CaNiRuGe2 (I-4m2, tetragonal)
functional: MACE-MPA-0 (machine-learned potential)
Voigt–Reuss–Hill shear modulus: 42.31 GPa
isotropic Young's modulus in the Voigt–Reuss–Hill (VRH) scheme: 109.7 GPa
elastic stiffness coefficient c11: 141.3 GPa
elastic stiffness coefficient c12: 50.93 GPa
elastic stiffness coefficient c13: 73.58 GPa
elastic stiffness coefficient c33: 133.1 GPa

trigonal Na3InCl6
functional: r2SCAN+D4
cell volume per atom: 25.2 Å3/atom